DFT results

Rh<sub>3</sub>Bi<sub>2</sub>S<sub>2</sub> [R-3m] was studied in DFT (r2SCAN), where its lattice constant a equals 5.909 Å and its lattice constant c equals 13.40 Å.

Within DFT (r2SCAN), the (100) AuCu<sub>5</sub> surface [Cmmm] (t<sub>film</sub> = 3.7 Å) is found to have a surface energy of 1.58 J/m².

A neutral missing Ga atom (VGa) in Pt<sub>6</sub>GaGe [I-42m] (calculated in a cell of 32 atoms) was studied in DFT-PBEsol, where its density of states within about 0.4 eV of the Fermi level equals 0.565 states/eV per atom.

A neutral missing Ag atom (VAg) in AuAgBiSe<sub>3</sub> [P2<sub>1</sub>/m] (24-site supercell, all Δμ = 0 relative to the elemental phases) was studied in DFT (r2SCAN) (remark: doubtful: the cells may differ in a second way, such as a distortion that only some of them made, so their differences needn't come from the stated change), where its formation energy equals 0.54 eV.

the (11-20) Th<sub>2</sub>N<sub>2</sub>Se surface [P-3m1] (t<sub>film</sub> = 6.0 Å) was studied in hybrid DFT (HSE06), where its computed band gap equals 2.17 eV.

the (100) InGaSSe surface [P2/m] (t<sub>film</sub> = 18.9 Å) was studied in HISS (remark: doubtful: it includes the strain energy of another functional's geometry), where its surface energy equals 0.50 J/m².

Within hybrid DFT (HSE06), a Mn-for-In substitution (MnIn) in hexagonal InN (doped with 4.17% manganese) is found to have a computed gap between filled and empty levels of 0.497 eV, a net spin moment of the cell of 4 μB and a largest spin moment on one atom of 3.546 μB.

the (100) YMoO<sub>3</sub> surface [Pnma] (t<sub>film</sub> = 11.8 Å) was studied in PBEsol+DMFT (remark: not the ground state), where its computed band gap equals 1.01 eV.